Within optB86b-vdW, TiGe3Te8 (P2) (remark: doubtful: it includes the strain energy of another functional's geometry) is found to have an E_mix (ref. GeTe2 and TiTe2, both Pbcn) of 22.48 meV atom⁻¹. ZnAu2Cu (P4/mmm) was studied in DFT (PBEsol) (remark: doubtful), where its mean Fermi velocity ⟨vF⟩ equals 9.362 10⁵ m/s. CaZn4Si3 (P4/mmm) was studied in LDA (VWN), where its near-Fermi-level density of states (DOS, window half-width ≈ 0.2 eV) equals 0.216 states/eV per atom. ScI3 (R-3) (-1.5% (0001) biaxial strain) was studied in PET-OMat-S+D3(BJ) (machine-learned potential) (remark: without LO-TO splitting), where its ω_max(Γ) equals 260 cm^-1. KRbCs2S2 (P-4m2) was studied in SCAN+rVV10, where its formation energy from the elements equals -1.24 eV/atom. Within HISS, Ag2RbFrTe2 (P-3m1) is found to have a theoretical minimum direct energy gap of 1.537 eV, a directionally averaged hole effective mass (harmonic mean) of 0.229 m₀, a VRH shear modulus G of 14.50 GPa, a modulus of elasticity (Hill average) of 36.35 GPa, a C11 of 61.33 GPa and a C12 of 25.14 GPa. Within DFT (PBEsol), Er3InC (Pm-3m) (on the lattice of Er3InO) is found to have a spin polarization near the Fermi level of -80.67 % and a maximum site-projected spin moment of 2.652 Bohr magnetons. Ti4GaB2S (P-6m2) was studied in DFT (PBEsol), where its lowest zone-centre optic mode frequency (negative when imaginary) equals 104.4 cm^-1, its phonon resistivity ρph perpendicular to c at room temperature equals 36.09 μΩ-cm, its phonon resistivity ρph parallel to c at room temperature equals 227.8 μΩ-cm, its λe-ph equals 0.710 and its electron MFP at room temperature equals 3.501 nm. Within SCAN+rVV10, SnNbHf2 (P4/mmm) is found to have an average volume per atom of 20.1 A^3/atom. Sn2BeMgP2As2 (P1) (+2% (001) biaxial strain) was studied in PET-OMat-S (machine-learned potential), where its average volume per atom equals 24.5 A^3/atom. BiNiY (P63/mmc) was studied in DFT (PBEsol), where its C44 equals 43.13 GPa, its VRH Poisson's ratio equals 0.349, its longitudinal wave velocity of the polycrystalline aggregate equals 3.705 km/s, its S-wave velocity of the polycrystalline material equals 1.786 km/s and its ΘD (elastic) equals 214.9 K. Sc2SiGeSe6 (R3) was studied in r2SCAN+D3(BJ), where its average volume per atom equals 24.5 A^3/atom. GeSi2 (P-3m1) (at 2 GPa) was studied in r2SCAN meta-GGA, where its theoretical energy band gap equals 0.71 eV. MgBaO2 (P3121) was studied in r2SCAN+D3(BJ)-ATM, where its theoretical minimum direct energy gap equals 3.923 eV. Within r2SCAN meta-GGA, TaSn2ScO6 (Amm2) is found to have a directionally averaged hole effective mass (harmonic mean) of 0.602 m₀. GaAu3La2 (Pmm2) was studied in HSE06 hybrid DFT (remark: without LO-TO splitting), where its ω_max(Γ) equals 196 cm^-1.